First-principles data

At the r2SCAN meta-GGA level, In2SbGaAlAs5 (space group Cm, monoclinic) (under uniaxial strain of +4.5% in the [001] direction, other dimensions fixed) shows a lowest optical phonon at the zone centre (negative if imaginary) of 43.83 cm⁻¹.
At the DFT (PBEsol) level, Sr3Al2S6 (space group I4/mmm, tetragonal) shows a lowest optical phonon at the zone centre (negative if imaginary) of 49.34 cm⁻¹.
According to DFT (PBEsol), Sc2CoIn (space group P4/mmm) (-1% biaxial strain in the (100) plane) has a lowest optical phonon at the zone centre (negative if imaginary) of 105.8 cm⁻¹.
According to DFT-LDA, half-Heusler ZrPdGe (space group F-43m) has a lowest optical phonon at the zone centre (negative if imaginary) of 192.5 cm⁻¹.
At the HSE06 hybrid DFT level, TiNb2Si2C5 (space group P3m1, trigonal) shows a lowest optical phonon at the zone centre (negative if imaginary) of 58.35 cm⁻¹.
According to DFT (PBEsol), YScN2 (space group C2/m, monoclinic) has a lowest optical phonon at the zone centre (negative if imaginary) of 61.80 cm⁻¹.
At the PET-OMAD-S (machine-learned potential) level, ZrTiIr (space group Imma) shows a lowest optical phonon at the zone centre (negative if imaginary) of 74.09 cm⁻¹.
According to MACE-MPA-0 (machine-learned potential), NbPd2Al (space group P4/mmm) (at 8 GPa) has a lowest optical phonon at the zone centre (negative if imaginary) of 116.0 cm⁻¹.
According to HSE06 hybrid DFT, SnGe4C (space group P3m1) has a lowest optical phonon at the zone centre (negative if imaginary) of 49.47 cm⁻¹.
At the HSE12s level, CaMg2Ga2 (space group I4/mmm, tetragonal) shows a lowest optical phonon at the zone centre (negative if imaginary) of 102.8 cm⁻¹.
At the r2SCAN meta-GGA level, Rb2AuBr (space group R3m, rhombohedral) shows a lowest optical phonon at the zone centre (negative if imaginary) of 46.72 cm⁻¹.
According to DFT (PBEsol), TiVN (space group P3m1, trigonal) has a lowest optical phonon at the zone centre (negative if imaginary) of 209.6 cm⁻¹.